DFT results

tetragonal thorium aluminum hydride Th₈Al₄H₁₁ (P4̄2m) by DFT (r2SCAN) => ε″ (interband, 0.5 eV) 75, ε″ (interband, 0.75 eV) 46, ε″ (interband, 1 eV) 41, ε″ (interband, 1.25 eV) 36, ε″ (interband, 1.5 eV) 30, ε″ (interband, 2 eV) 21
cubic intermetallic Ba₃Pd₄In₄ (I4̄3m) by DFT (r2SCAN) => ε″ (interband, 3 eV) 7.5, ε″ (interband, 5 eV) 3.7
tetragonal yttrium ruthenium palladium boride YRuPd₂B (P4/mmm) by DFT (r2SCAN) => ε″ (interband, 3 eV) 15, ε″ (interband, 5 eV) 9.0
tetragonal intermetallic VGaAl₂ (I4/mmm) by DFT (r2SCAN) => ε″ (interband, 3 eV) 22, ε″ (interband, 5 eV) 24
LaPd2As2 (I4/mmm) by DFT (r2SCAN) => ε″ (interband, 0.5 eV) 27, ε″ (interband, 0.75 eV) 29, ε″ (interband, 1 eV) 30, ε″ (interband, 1.25 eV) 23, ε″ (interband, 1.5 eV) 19, ε″ (interband, 2 eV) 12
LaPd2P2 (I4/mmm) by DFT (r2SCAN) => ε″ (interband, 3 eV) 11, ε″ (interband, 5 eV) 8.8
hexagonal intermetallic Nb₂IrGa₃ (P6₃/mmc) by DFT (r2SCAN) => ε″ (interband, 0.5 eV) 77, ε″ (interband, 0.75 eV) 48, ε″ (interband, 1 eV) 36, ε″ (interband, 1.25 eV) 31, ε″ (interband, 1.5 eV) 28, ε″ (interband, 2 eV) 22
Ag2Zn3 (C2/m) by DFT (r2SCAN) => ε″ (interband, 3 eV) 13, ε″ (interband, 5 eV) 2.8
orthorhombic intermetallic Fe₂Pd₂Pt (Immm) by DFT (r2SCAN) => ε″ (interband, 3 eV) 15, ε″ (interband, 5 eV) 5.9
monoclinic intermetallic MgGa₂Al₂ (C2/c) by DFT (r2SCAN) => ε″ (interband, 0.5 eV) 221, ε″ (interband, 0.75 eV) 139, ε″ (interband, 1 eV) 105, ε″ (interband, 1.25 eV) 69, ε″ (interband, 1.5 eV) 49, ε″ (interband, 2 eV) 24
monoclinic intermetallic Ag₅Zn₄Ga₂ (C2/m) by DFT (r2SCAN) => ε″ (interband, 0.5 eV) 119, ε″ (interband, 0.75 eV) 72, ε″ (interband, 1 eV) 53, ε″ (interband, 1.25 eV) 39, ε″ (interband, 1.5 eV) 29, ε″ (interband, 2 eV) 18
orthorhombic intermetallic Fe₅Co (Cmmm) by DFT (r2SCAN) => ε″ (interband, 0.5 eV) 25, ε″ (interband, 0.75 eV) 19, ε″ (interband, 1 eV) 19, ε″ (interband, 1.25 eV) 22, ε″ (interband, 1.5 eV) 21, ε″ (interband, 2 eV) 18
orthorhombic lanthanum palladium zinc germanide La₃Pd₂Zn₂Ge₄ (Immm) by DFT (r2SCAN) => ε″ (interband, 0.5 eV) 44, ε″ (interband, 0.75 eV) 31, ε″ (interband, 1 eV) 25, ε″ (interband, 1.25 eV) 19, ε″ (interband, 1.5 eV) 18, ε″ (interband, 2 eV) 17
orthorhombic strontium palladium arsenide Sr₃Pd₄As₄ (Immm) by DFT (r2SCAN) => ε″ (interband, 0.5 eV) 48, ε″ (interband, 0.75 eV) 22, ε″ (interband, 1 eV) 15, ε″ (interband, 1.25 eV) 11, ε″ (interband, 1.5 eV) 12, ε″ (interband, 2 eV) 8.9
orthorhombic intermetallic Nb₂Ru₃Pt₃ (Pmmm) by DFT (r2SCAN) => ε″ (interband, 3 eV) 33, ε″ (interband, 5 eV) 9.3
tetragonal lanthanum iridium palladium germanide La₂Ir₃PdGe₄ (P4̄m2) by DFT (r2SCAN) => ε″ (interband, 3 eV) 11, ε″ (interband, 5 eV) 9.2
tetragonal platinum copper silicide Pt₅CuSi (P4/mmm) by DFT (r2SCAN) => ε″ (interband, 0.5 eV) 95, ε″ (interband, 0.75 eV) 46, ε″ (interband, 1 eV) 35, ε″ (interband, 1.25 eV) 29, ε″ (interband, 1.5 eV) 26, ε″ (interband, 2 eV) 20
orthorhombic intermetallic RbAu₃Ga₂ (Pnma) by DFT (r2SCAN) => ε″ (interband, 0.5 eV) 67, ε″ (interband, 0.75 eV) 56, ε″ (interband, 1 eV) 33, ε″ (interband, 1.25 eV) 29, ε″ (interband, 1.5 eV) 21, ε″ (interband, 2 eV) 18
orthorhombic intermetallic ScRuCuZn (Pmmm) by DFT (r2SCAN) => ε″ (interband, 0.5 eV) 41, ε″ (interband, 0.75 eV) 46, ε″ (interband, 1 eV) 50, ε″ (interband, 1.25 eV) 40, ε″ (interband, 1.5 eV) 30, ε″ (interband, 2 eV) 29
tetragonal praseodymium nickel silicide PrNi₂Si₂ (I4/mmm) by DFT (r2SCAN) => ε″ (interband, 0.5 eV) 61, ε″ (interband, 0.75 eV) 32, ε″ (interband, 1 eV) 18, ε″ (interband, 1.25 eV) 13, ε″ (interband, 1.5 eV) 11, ε″ (interband, 2 eV) 8.5
orthorhombic intermetallic Mg₂CuIn (Amm2) by DFT (r2SCAN) => ε″ (interband, 3 eV) 9.1, ε″ (interband, 5 eV) 2.4
YPd4CuAl2 (R-3m) by DFT (r2SCAN) => ε″ (interband, 3 eV) 7.2, ε″ (interband, 5 eV) 6.5
hexagonal intermetallic Zr₅CuPb₃ (P6₃/mcm) by DFT (r2SCAN) => ε″ (interband, 0.5 eV) 72, ε″ (interband, 0.75 eV) 26, ε″ (interband, 1 eV) 20, ε″ (interband, 1.25 eV) 22, ε″ (interband, 1.5 eV) 20, ε″ (interband, 2 eV) 17
cubic intermetallic ScCoRhSn (F4̄3m) by DFT (r2SCAN) => ε″ (interband, 3 eV) 12, ε″ (interband, 5 eV) 12
rhombohedral calcium copper antimonide CaCu₄Sb₂ (R3̄m) by DFT (r2SCAN) => ε″ (interband, 0.5 eV) 12, ε″ (interband, 0.75 eV) 7.7, ε″ (interband, 1 eV) 7.8, ε″ (interband, 1.25 eV) 6.9, ε″ (interband, 1.5 eV) 10, ε″ (interband, 2 eV) 20
tetragonal intermetallic CaScRh (P4/nmm) by DFT (r2SCAN) => ε″ (interband, 0.5 eV) 43, ε″ (interband, 0.75 eV) 33, ε″ (interband, 1 eV) 43, ε″ (interband, 1.25 eV) 39, ε″ (interband, 1.5 eV) 21, ε″ (interband, 2 eV) 8.4
tetragonal intermetallic Ba₂CuGa₇ (P4mm) by DFT (r2SCAN) => ε″ (interband, 3 eV) 15, ε″ (interband, 5 eV) 6.3
tetragonal intermetallic VFe₄ (I4/m) by DFT (r2SCAN) => ε″ (interband, 3 eV) 24, ε″ (interband, 5 eV) 7.1
tetragonal vanadium nickel germanide V₂NiGe (P4/mmm) by DFT (r2SCAN) => ε″ (interband, 3 eV) 16, ε″ (interband, 5 eV) 11
cubic intermetallic MgPd₆Pt (Fm3̄m) by DFT (r2SCAN) => ε″ (interband, 0.5 eV) 110, ε″ (interband, 0.75 eV) 60, ε″ (interband, 1 eV) 41, ε″ (interband, 1.25 eV) 29, ε″ (interband, 1.5 eV) 19, ε″ (interband, 2 eV) 13
La2Zn3GaAl4 (P-4m2) by DFT (r2SCAN) => ε″ (interband, 3 eV) 19, ε″ (interband, 5 eV) 7.9
cubic intermetallic Zn₁₂Al₁₇ (I4̄3m) by DFT (r2SCAN) => ε″ (interband, 3 eV) 6.8, ε″ (interband, 5 eV) 1.4